First-principles data

With r2SCAN, we obtain for SrAlSiN3 [P21] (at 300 kelvin) a frequency below which heat is carried in 100 nm grains (50%) of 139 cm-1 and a frequency below which heat is carried in 100 nm grains (90%) of 444 cm-1.
With HSE06 + spin-orbit coupling, we obtain for conduction electrons in AgScP2S6 [P-31c] a Seebeck coefficient at 600 K (doping 1e+18 per cm³) of -766 μV/K, a Seebeck coefficient at 600 K (doping 1e+19 per cm³) of -568 μV/K, a Seebeck coefficient at 600 K (doping 1e+20 per cm³) of -369 μV/K and a Seebeck coefficient at 600 K (doping 1e+21 per cm³) of -164 μV/K.
With r2SCAN, we obtain for Dy2Tc2O7 [Fd-3m] (at 300 K) a median free path (heat carriers) of 33 nm, a median speed (heat carriers) of 3.2 km/s and a median lifetime (heat carriers) of 9.2 ps.
With r2SCAN + spin-orbit coupling, we obtain for conduction electrons in Ca2PO3N [Pnma] a Seebeck coefficient at 300 K (doping 1e+18 per cm³) of -432 μV/K, a Seebeck coefficient at 300 K (doping 1e+19 per cm³) of -240 μV/K, a Seebeck coefficient at 300 K (doping 1e+20 per cm³) of -83 μV/K and a Seebeck coefficient at 300 K (doping 1e+21 per cm³) of -65 μV/K.
With HSE06 + spin-orbit coupling, we obtain for holes in CuScOSe [P4/nmm] a Seebeck coefficient at 300 K (doping 1e+18 per cm³) of 590 μV/K, a Seebeck coefficient at 300 K (doping 1e+19 per cm³) of 397 μV/K, a Seebeck coefficient at 300 K (doping 1e+20 per cm³) of 224 μV/K and a Seebeck coefficient at 300 K (doping 1e+21 per cm³) of 79 μV/K.
With r2SCAN, we obtain for Pd5ZnP [P4/mmm] a plasma energy of 4.7 eV, a root mean square Fermi speed of 0.66 ×10⁶ m/s, a states of both spins at Fermi level of 0.28 per eV per atom, an electron phonon coupling lambda of 0.22, a transport electron phonon coupling of 0.23 and a phonon energy below which half of the transport coupling lies of 13 meV.
Calculations on Sr4CaS5 [I4/mmm] (at 300 K) with r2SCAN+rVV10 yield a lattice thermal conductivity (a) of 10 W/(m K), a lattice thermal conductivity (b) of 10 W/(m K) and a lattice thermal conductivity (c) of 6.7 W/(m K).
Calculations on conduction electrons in SrHfSi3O9 [P-6c2] with r2SCAN + spin-orbit coupling yield a Seebeck coefficient at 900 K (doping 1e+18 per cm³) of -553 μV/K, a Seebeck coefficient at 900 K (doping 1e+19 per cm³) of -356 μV/K, a Seebeck coefficient at 900 K (doping 1e+20 per cm³) of -173 μV/K and a Seebeck coefficient at 900 K (doping 1e+21 per cm³) of -48 μV/K.
With r2SCAN + spin-orbit coupling, we obtain for conduction electrons in Mg(AsF6)2 [P-1] a Seebeck coefficient at 300 K (doping 1e+18 per cm³) of -484 μV/K, a Seebeck coefficient at 300 K (doping 1e+19 per cm³) of -288 μV/K, a Seebeck coefficient at 300 K (doping 1e+20 per cm³) of -117 μV/K and a Seebeck coefficient at 300 K (doping 1e+21 per cm³) of -27 μV/K.
Calculations on γ-CuTi-type TiAg (at 300 kelvin) with r2SCAN yield a median free path (heat carriers) of 9.4 nm, a median speed (heat carriers) of 2.3 km/s and a median lifetime (heat carriers) of 4.5 ps.
Calculations on Ca4TiSn3Si4O20 [P-1] with r2SCAN yield an electronic permittivity of 3.39, an ionic permittivity of 11.7, a refractive index of 1.84, a birefringence of 0.054, a reflectance below the gap of 0.088 and an electronic polarisability of 40.8 Å³ per formula unit.
With r2SCAN + spin-orbit coupling, we obtain for FeP3 [P-1] (remark: The undoped crystal's own electrons and holes change the coefficient by 10 μV/K or more up to 10¹⁸ per cm³ at 600 K and up to 10¹⁹ at 900 K, and the second set's often at heavier doping and lower temperature too. Those values, of which some even have their sign reversed, hang on the gap, and on giving electrons and holes the same relaxation time. r2SCAN usually makes a gap too narrow) a undoped conductivity over relaxation time (best conducting, 600 K) of 0.0030 ×10¹⁸ per Ω m s, a undoped conductivity over relaxation time (best conducting, 900 K) of 0.081 ×10¹⁸ per Ω m s, a undoped conductivity over relaxation time (second, 600 K) of 0.0014 ×10¹⁸ per Ω m s, a undoped conductivity over relaxation time (second, 900 K) of 0.039 ×10¹⁸ per Ω m s, a undoped conductivity over relaxation time (third, 600 K) of 0.00076 ×10¹⁸ per Ω m s and a undoped conductivity over relaxation time (third, 900 K) of 0.023 ×10¹⁸ per Ω m s.